Calculated properties

## tetragonal Ag₄Cu in I4/mmm, tetragonal
optB88-vdW results
computed bandgap: 0.00 eV

## InCu in Pmma
r²SCAN results
mean density of states in a window of roughly ±0.2 eV centred on E_F: 0.248 states/eV per atom
average v_F: 10.21 10⁵ m/s